Task: estimate the DFT-PBEsol result for TaCoAl (Imma, No. 74).
Answer: formation energy -0.4 eV per atom